DFT results

PET-OMAD-S (machine-learned potential) gives hcp Ta [#194] an energy relative to the P42/mnm structure of 239.6 meV/atom. LDA gives NiBr2 (nickel bromide) [#164] (C2/m starting geometry) (remark: doubtful: it includes the strain energy of another functional's geometry) an energy relative to the P42/mnm structure of -2.06 meV/atom.